First-principles data

Formula  Symmetry  Case  Theory  Result
CuIn3Al8Sb12  P1, triclinic  -  r²SCAN+rVV10  theoretical density 4.81 g/cc; energy relative to the most stable decomposition products 62 meV per atom; atomisation energy per atom 3.30 eV per atom; DOS at the Fermi level 0.34 per eV per atom
RhSn4  I41/acd, tetragonal  -  r2SCAN  theoretical density 8.24 g/cc; energy relative to the most stable decomposition products 35 meV per atom; atomisation energy per atom 3.86 eV per atom; DOS at the Fermi level 0.35 per eV per atom
Ca3InO  Pm-3m, cubic  -  r2SCAN  theoretical density 3.63 g/cc; energy relative to the most stable decomposition products -2 meV per atom; atomisation energy per atom 3.87 eV per atom; DOS at the Fermi level 0.62 per eV per atom
Sc2GeTe  R-3m, rhombohedral  -  r2SCAN  theoretical density 5.15 g/cc; energy relative to the most stable decomposition products 20 meV per atom; atomisation energy per atom 4.73 eV per atom; DOS at the Fermi level 0.13 per eV per atom
CrOF  Pmmn, orthorhombic  -  r2SCAN  theoretical density 4.34 g/cc; energy relative to the most stable decomposition products 42 meV per atom; atomisation energy per atom 5.09 eV per atom
Mg5In  R32  -  r2SCAN  theoretical density 2.91 g/cc; energy relative to the most stable decomposition products 18 meV per atom; atomisation energy per atom 1.88 eV per atom; DOS at the Fermi level 0.35 per eV per atom
AgZn2O(BO3)  P21/c, monoclinic  -  r2SCAN  theoretical density 4.71 g/cc; energy relative to the most stable decomposition products 74 meV per atom; atomisation energy per atom 4.49 eV per atom
LiSn3  I4/mmm, tetragonal  -  r²SCAN+rVV10  theoretical density 6.22 g/cc; energy relative to the most stable decomposition products 98 meV per atom; atomisation energy per atom 3.08 eV per atom; DOS at the Fermi level 0.36 per eV per atom
DyScSb  P4/nmm, tetragonal  -  r2SCAN  theoretical density 7.14 g/cc; energy relative to the most stable decomposition products -64 meV per atom; DOS at the Fermi level 0.63 per eV per atom
MgP2  P41212, tetragonal  -  r2SCAN  theoretical density 2.07 g/cc; energy relative to the most stable decomposition products 60 meV per atom; atomisation energy per atom 3.31 eV per atom
LiNi3Ga4  R-3m, rhombohedral  -  r2SCAN  theoretical density 7.87 g/cc; energy relative to the most stable decomposition products 58 meV per atom; atomisation energy per atom 3.71 eV per atom; DOS at the Fermi level 0.35 per eV per atom
BeAl2SiP4  I-42m, tetragonal  -  r2SCAN  theoretical density 2.40 g/cc; energy relative to the most stable decomposition products 30 meV per atom; atomisation energy per atom 4.23 eV per atom
Ba6IrO2  C2/c, monoclinic  -  r2SCAN  theoretical density 4.36 g/cc; energy relative to the most stable decomposition products 57 meV per atom; atomisation energy per atom 4.07 eV per atom; DOS at the Fermi level 0.48 per eV per atom
Mg16S15Cl  I-43m, cubic  -  r²SCANh  theoretical density 2.06 g/cc; energy relative to the most stable decomposition products 95 meV per atom
GeSb2O6  Pnma, orthorhombic  no spin  r2SCAN  theoretical density 5.86 g/cc; atomisation energy per atom 4.27 eV per atom
Ta8B11  Cmcm, orthorhombic  -  r2SCAN  theoretical density 13.41 g/cc; energy relative to the most stable decomposition products 4 meV per atom; atomisation energy per atom 7.75 eV per atom; DOS at the Fermi level 0.25 per eV per atom